Within SOGGA11-X, Ag$_2$TeI$_4$ [I4/m, No. 87] (+1.6% (100) biaxial strain, out-of-plane dimension fixed) is found to have a theoretical band gap of 4.0 eV.